First-principles data

With r²SCAN, we obtain for a neutral Cd-site vacancy (site 1 of 3) in Cd5S3Se2 [#5] (30-atom supercell, referenced to the pure elements) a defect formation energy of 3.84 eV.
Calculations on a neutral Au interstitial in Sr2Au4InGa3 [P-4m2] (30-atom cell, from the pure elements) with mBEEF (remark: doubtful: it includes the strain energy of another functional's geometry) yield a defect formation energy of 0.76 eV.
Calculations on a neutral O-site vacancy (site 2 of 3) in Ti3NbO8 [#12] (36-atom supercell, referenced to the pure elements) with r2SCAN+rVV10 yield a defect formation energy of 5.95 eV.
With SevenNet-l3i5 (machine-learned potential), we obtain for a neutral Ta-site vacancy (site 1 of 3) in NbTa4Hf3C8 [#10] (32-atom supercell, referenced to the pure elements) a defect formation energy of 5.74 eV.
With GGA-PBEsol, we obtain for neutral Al on the As site (next to 6 In) in AlIn2As3 [#164] (24-atom supercell, referenced to the pure elements) a defect formation energy of 0.77 eV.
With optB88-vdW, we obtain for a neutral N-site vacancy (site 5 of 6) in Al3Sc5N8 [#99] (32-atom supercell, referenced to the pure elements) (remark: doubtful: it includes the strain energy of another functional's geometry) a defect formation energy of 4.24 eV.
With GGA-PBEsol, we obtain for a neutral Ga interstitial in BiGaIn6 [#123] (32-atom supercell, referenced to the pure elements) a defect formation energy of 0.60 eV.
With SevenNet-0 (machine-learned potential), we obtain for a neutral S-site vacancy (site 1 of 2) in Pt4S2Se5Te [#156] (36-atom supercell, referenced to the pure elements) (remark: doubtful: it includes the strain energy of another functional's geometry) a defect formation energy of 0.39 eV.
Calculations on a neutral Sb interstitial in In7P6Sb [#160] (42-atom supercell, referenced to the pure elements) with vdW-DF2 (remark: doubtful: it includes the strain energy of another functional's geometry) yield a defect formation energy of 3.58 eV.
Calculations on a neutral Au-site vacancy (12-fold site) in In2AgAu8 [#71] (33-atom supercell, referenced to the pure elements) with PET-MAD-S 1.6 (machine-learned potential) yield a defect formation energy of 0.34 eV.
With LDA, we obtain for neutral Mg on the Rh site in Zn2Rh3MgO8 [#166] (28-atom supercell, referenced to the pure elements) (remark: doubtful: it includes the strain energy of another functional's geometry) a defect formation energy of -3.82 eV.
With TM, we obtain for a neutral H interstitial in LaGaSe2 [Pmn21] (32-atom cell, from the pure elements) (remark: doubtful: it includes the strain energy of another functional's geometry) a defect formation energy of 0.82 eV.
Calculations on a neutral Al-site vacancy in AlLa3O [#221] (40-atom supercell, referenced to the pure elements) with HSE (remark: doubtful: it includes the strain energy of another functional's geometry) yield a defect formation energy of 3.03 eV.
Calculations on a neutral Ta interstitial in TaMoS2Se2 [#187] (24-atom supercell, referenced to the pure elements) with vdW-DF-cx (remark: doubtful: it includes the strain energy of another functional's geometry) yield a defect formation energy of 0.23 eV.
With MACE-MPA-0 (machine-learned potential), we obtain for a neutral Se interstitial in Mg5CaSe6 [#12] (36-atom supercell, referenced to the pure elements) a defect formation energy of 1.77 eV.
With GGA-PBEsol, we obtain for a neutral H interstitial in PbSrTeO6 [#149] (27-atom supercell, referenced to the pure elements) a defect formation energy of -0.31 eV.